Calculated properties

Within WC, Cr2MnFe [#123] is found to have a net magnetic moment of 0.0 μB/atom.